Simulation summary

Oxygen-site sulfur (S_O) (2-fold site) in NaInGe2O6 pyroxene (site fraction 1/24) was studied in rMS-RPBEl (remark: doubtful: it includes the strain energy of another functional's geometry), where its ΔE_sub equals 2.73 eV.
Within PBEsol, Zn2Cd2SSeTe2 (space group Amm2, orthorhombic) is found to have a ρ of 5.533 g cm⁻³, a mean nearest-neighbour distance of 2.510 angstrom, a unit-cell edge length a of 4.200 angstrom, a b-axis lattice constant of 8.551 angstrom, a c-axis length of 12.06 angstrom and a mean nearest-neighbour (NN) distance of cadmium for a coordination number of 4 of 2.684 angstrom.
A neutral vacant scandium site (Va_Sc) (18-fold site) in Sc2Ni12P7 (space group P-6, hexagonal) (42-atom supercell, elemental reference states) was studied in r2SCAN, where its energy of formation equals 3.66 eV.
The (010) surface plane of MgCdSSe (space group Pmc2_1, orthorhombic) (7.2 Å thick film) was studied in HSE06, where its CBM depth below vacuum equals 3.76 eV.
Within r2SCAN, the (100) surface plane of CsRbTlSb (space group Imm2, orthorhombic) (9.2 Å thick film) is found to have a CBM depth below vacuum of 1.53 eV.
The (100) surface plane of Mg3WRh4 (space group I4/mmm, tetragonal) (10.9 Å thick film) was studied in PBEsol, where its surface energy σ equals 1.95 J/m^2.
Within MACE-MPA-0 (machine-learned potential), Au8Ga2Sb (space group C2/m, monoclinic) is found to have a bulk modulus B of 92 GPa.
Within HSE06, a thin (10-11)-oriented layer of RhPt (slab thickness ca. 9 Å, Miller indices {533} in the underlying cubic lattice, Co substitution at the outermost Pt positions) is found to have a computed bandgap energy of 0.00 eV.
Within vdW-DF2, Pt8In2P (space group Cmmm, orthorhombic) is found to have an electronic density of states near the Fermi level (within about 0.4 eV) of 0.472 states/eV per atom.
Within HSE06, the (110) surface of Hf4CoAg (space group P4/mmm) (4.5 Å film) (remark: doubtful) is found to have a vacuum work function of 3.99 eV.
Cd substituting for Ga (site 3 of 4) in Ga8PAs7 (space group P2) (1 in 16) was studied in PBEsol (remark: doubtful), where its ΔE_sub equals 1.08 eV.
Within HSE06, the (100) surface of Zr2TiSi2 (space group P4/mbm) (13.6 Å film) is found to have a vacuum work function of 3.41 eV.
Within HSEsol, the (110) surface plane of MnAuAg (space group I4mm, tetragonal) (4.7 Å thick film) is found to have a computed bandgap energy of 0.00 eV.
Germanium-site antimony (Sb_Ge) (12-fold site) in V10Ge7 (space group P-31m, trigonal) (site fraction 1/14) was studied in optB86b-vdW (remark: doubtful: it includes the strain energy of another functional's geometry), where its ΔE_sub equals 1.11 eV.
Within WC, the (110) surface of SrCa3Ge2 (space group Pmc21) (4.3 Å film) (remark: doubtful: the k-mesh, or the interpolation on it, may be too coarse) is found to have a vacuum work function of 0.95 eV.
The (110) surface plane of RhGaSb (space group F-43m, cubic) (8.6 Å thick film) was studied in PET-OMat-S (machine-learned potential), where its surface energy σ equals 0.75 J/m^2.
Within r²SCAN+rVV10, PbPo (space group Fm-3m) is found to have a formation energy from the elements of -0.34 eV atom⁻¹.
Manganese-site ruthenium (Ru_Mn) in Mn3Pt (space group Pm-3m, cubic) (Ru doping level: 8.33%) was studied in PBEsol+DMFT, where its largest long-lived d-shell local moment in the paramagnetic state equals 2.601 Bohr magnetons and its largest equal-time local magnetic moment of any d shell equals 3.072 Bohr magnetons.
Within PBEsol, MgCdHg2Te4 (space group R3m) is found to have a lowest zone-center optical phonon frequency (negative if imaginary) of 19.06 cm⁻¹.
La3CuO6 (space group Cmc2_1, orthorhombic) was studied in PBEsol, where its maximum local spin moment equals 0.786 Bohr magnetons.
Within r²SCAN+rVV10, PtPdAuGa (space group P4mm, tetragonal) is found to have an electronic density of states near the Fermi level (within about 0.4 eV) of 0.259 states/eV per atom.
Within r²SCAN+rVV10, the (100) surface plane of RbLiCl2 (space group P4/nmm, tetragonal) (9.4 Å thick film) is found to have a surface energy σ of 0.29 J/m^2.
Germanium-site bismuth (Bi_Ge) in IrNiGe2Si2 (space group R-3m, rhombohedral) (site fraction 1/8) was studied in PBEsol, where its ΔE_sub equals 1.70 eV.
The (10-11) surface plane of MnNiSe3 (space group R-3, rhombohedral) (10.1 Å thick film) was studied in PBEsol, where its electronic density of states near the Fermi level (within about 0.2 eV) equals 0.692 states/eV per atom, its spin polarization near the Fermi level equals -0.27 % and its maximum local spin moment equals 2.736 Bohr magnetons.